Computed values

Q: What does HSE06 on r²SCAN geometries give for an O atom (bonded to 1 In, 2 Ga and 1 Zn; 2.48 Å from the defect) at an O vacancy holding two H (charge 0; as two H on metals; the missing O was bonded to 2 In and 1 Ga; nearest metals Ga at 1.8 Å, In at 2.1 Å, In at 2.5 Å, Ga at 3.0 Å and Zn at 3.0 Å) in amorphous In-Ga-Zn oxide (In:Ga:Zn = 2:3:1) (remark: such values missed their lab check; a learned potential made the glass)?
A: The quadrupole coupling C_Q of ¹⁷O is 2.00 MHz.

Task: estimate the HSE06 on r²SCAN geometries result for an O atom (bonded to 2 Ga and 1 Zn at 1.83 to 2.00 Å) (the higher in coupling of 2 such) in amorphous gallium zinc oxide with an atomic Ga:Zn ratio of 5:1 (melt-quench model no. 5, without defects) (remark: such values missed their lab check; a learned potential made the glass).
Answer: quadrupole coupling C_Q of ¹⁷O 6.48 MHz

Q: What does r²SCAN give for an O atom (bonded to 2 In and 1 Ga; 3.65 Å from the defect) at an O vacancy (charge 0; the missing O was bonded to 2 In and 1 Ga; nearest metals In at 1.9 Å, In at 2.1 Å, Ga at 2.2 Å, In at 3.6 Å and In at 3.6 Å) in amorphous indium gallium oxide with an atomic In:Ga ratio of 2:1 (remark: such values missed their lab check; a learned potential made the glass; it may ionize in a larger cell)?
A: The quadrupole coupling C_Q of ¹⁷O is 4.42 MHz and the field-gradient asymmetry η is 0.79.

Task: estimate the LAK on r²SCAN geometries result for an O atom (bonded to 1 In and 2 Ga; 3.85 Å from the defect) at an O vacancy (charge 0; the missing O was bonded to 3 In and 1 Ga; nearest metals Ga at 1.6 Å, In at 2.0 Å, In at 2.3 Å, In at 2.7 Å and Ga at 3.4 Å) in amorphous indium gallium oxide with an atomic In:Ga ratio of 3:1 (remark: such values missed their lab check; a learned potential made the glass; it may ionize in a larger cell).
Answer: quadrupole coupling C_Q of ¹⁷O 4.11 MHz

Q: What does r²SCAN give for an O atom (bonded to 1 Ga and 3 Zn; 3.22 Å from the defect) at an O vacancy with one H 2.1 Å away (charge +1; as H on metal; the missing O was bonded to 3 Ga; the metals nearest to the vacant site are Ga at 1.9 Å, Ga at 2.2 Å, Ga at 2.4 Å, Zn at 2.6 Å and Zn at 2.7 Å) in amorphous gallium zinc oxide with an atomic Ga:Zn ratio of 1:2 (remark: such values missed their lab check; a learned potential made the glass)?
A: The quadrupole coupling C_Q of ¹⁷O is 3.56 MHz and the field-gradient asymmetry η is 0.85.

Q: What does LAK on r²SCAN geometries give for an O atom (bonded to 1 In, 1 Ga and 1 Zn; to 2 In, 1 Ga and 1 Zn without the defect; 3.37 Å from the defect) at an O vacancy holding two H (charge 0; as two H on metals; the missing O was bonded to 4 In; nearest metals In at 2.1 Å, In at 2.2 Å, In at 2.4 Å, In at 2.6 Å and In at 3.8 Å) in amorphous 3:1:1 indium-gallium-zinc oxide (remark: such values missed their lab check; a learned potential made the glass; the structure isn't a minimum in HSE06)?
A: The quadrupole coupling C_Q of ¹⁷O is 4.23 MHz.

Q: What does LAK on r²SCAN geometries give for an O atom (neighbours Zn at 1.87 Å (which has 3 O), Zn at 1.98 Å (4 O), Zn at 2.04 Å (4 O), Zn at 2.07 Å (5 O); 2.93 Å from the defect) at an O vacancy (charge +2; the missing O was bonded to 2 Ga and 1 Zn; nearest metals Ga at 1.4 Å, Zn at 2.2 Å, Ga at 2.5 Å, Zn at 2.7 Å and Zn at 2.8 Å) in amorphous 2:1:3 indium-gallium-zinc oxide (remark: such values missed their lab check; a learned potential made the glass; includes a lasting rearrangement of the glass)?
A: The quadrupole coupling C_Q of ¹⁷O is 1.11 MHz and the field-gradient asymmetry η is 0.35.

Q: What does LAK on r²SCAN geometries give for an O atom (bonded to 2 In, 1 Ga and 1 Zn; 3.16 Å from the defect) at an O vacancy (charge 0; the missing O was bonded to 2 In and 1 Ga; nearest metals In at 1.7 Å, Ga at 1.8 Å, In at 2.6 Å, Zn at 3.7 Å and Ga at 3.8 Å) in amorphous 10:1:1 indium-gallium-zinc oxide (remark: such values missed their lab check; a learned potential made the glass)?
A: The quadrupole coupling C_Q of ¹⁷O is -2.76 MHz.

Q: What does HSE06 on r²SCAN geometries give for an O atom (bonded to 2 In and 2 Zn; 3.77 Å from the defect) at interstitial H (charge +1; as a hydroxyl; nearest metals Zn at 2.4 Å, Zn at 2.5 Å, Zn at 2.6 Å, In at 2.7 Å and Zn at 3.0 Å) in amorphous indium zinc oxide with an atomic In:Zn ratio of 1:2 (remark: such values missed their lab check; a learned potential made the glass)?
A: The quadrupole coupling C_Q of ¹⁷O is -2.42 MHz.

Task: estimate the r²SCAN result for an O atom (bonded to 1 In and 2 Ga; 2.77 Å from the defect) at interstitial H (charge -1; as H on metal; nearest metals Ga at 1.6 Å, In at 1.9 Å, Ga at 2.9 Å, Ga at 3.3 Å and In at 3.6 Å) in amorphous indium gallium oxide with an atomic In:Ga ratio of 1:2 (remark: such values missed their lab check; a learned potential made the glass; usually not the lowest form at this charge).
Answer: quadrupole coupling C_Q of ¹⁷O 4.99 MHz and field-gradient asymmetry η 0.30

Task: estimate the LAK on r²SCAN geometries result for an O atom (bonded to 2 In, 1 Ga and 1 Zn; 3.00 Å from the defect) at interstitial H (charge +1; as a hydroxyl; nearest metals Ga at 2.5 Å, In at 2.6 Å, In at 2.7 Å, In at 2.8 Å and In at 2.8 Å) in amorphous In-Ga-Zn oxide (In:Ga:Zn = 3:2:1) (remark: such values missed their lab check; a learned potential made the glass).
Answer: quadrupole coupling C_Q of ¹⁷O 3.67 MHz

Q: What does r²SCAN give for an O atom (neighbours Ga at 1.88 Å (which has 4 O), In at 2.07 Å (5 O), In at 2.12 Å (5 O); 2.76 Å from the defect) at an O vacancy with one H 4.1 Å away (charge +1; as H on metal; the missing O was bonded to 2 Ga and 1 Zn; the metals nearest to the vacant site are Zn at 2.0 Å, Ga at 2.5 Å, Ga at 3.3 Å, In at 3.6 Å and In at 3.7 Å) in amorphous InGaZnO4 of low density (4.75 g/cm³) (remark: such values missed their lab check; a learned potential made the glass; includes a lasting rearrangement of the glass)?
A: The quadrupole coupling C_Q of ¹⁷O is 5.46 MHz and the field-gradient asymmetry η is 0.46.

Q: What does HSE06 on r²SCAN geometries give for an O atom (bonded to 1 In and 2 Ga at 1.83 to 2.43 Å) in amorphous indium gallium oxide with an atomic In:Ga ratio of 1:5 (melt-quench model no. 6, without defects) (remark: such values missed their lab check; a learned potential made the glass)?
A: The quadrupole coupling C_Q of ¹⁷O is 4.65 MHz.

Task: estimate the r²SCAN result for an O atom (bonded to 3 Zn; 3.63 Å from the defect) at interstitial H (charge -1; as a hydroxyl; nearest metals Zn at 2.4 Å, Zn at 2.5 Å, Zn at 2.6 Å, Zn at 2.6 Å and Zn at 2.8 Å) in amorphous gallium zinc oxide with an atomic Ga:Zn ratio of 1:5 (remark: such values missed their lab check; a learned potential made the glass; it may ionize in a larger cell; metals trap two of the electrons, and in HSE06 such forms are almost never as stable as charge +1; includes a lasting rearrangement of the glass).
Answer: quadrupole coupling C_Q of ¹⁷O 3.57 MHz and field-gradient asymmetry η 0.21

Q: What does HSE06 on r²SCAN geometries give for an O atom (bonded to 4 In; 3.06 Å from the defect) at an O vacancy holding one H (charge -1; as H on metal; the missing O was bonded to 4 In; nearest metals In at 1.6 Å, In at 2.0 Å, In at 2.3 Å, In at 2.7 Å and In at 3.8 Å) in amorphous 4:1:1 indium-gallium-zinc oxide (remark: such values missed their lab check; a learned potential made the glass; it may ionize in a larger cell; metals trap two of the electrons, and in HSE06 such forms are almost never as stable as charge +1)?
A: The quadrupole coupling C_Q of ¹⁷O is 2.06 MHz.

Q: What does r²SCAN give for an O atom (bonded to 1 In and 3 Zn at 1.99 to 2.12 Å) in amorphous In-Zn oxide (In:Zn = 1:5) (defect-free, quenched sample 3) (remark: such values missed their lab check; a learned potential made the glass)?
A: The quadrupole coupling C_Q of ¹⁷O is 2.27 MHz and the field-gradient asymmetry η is 0.56.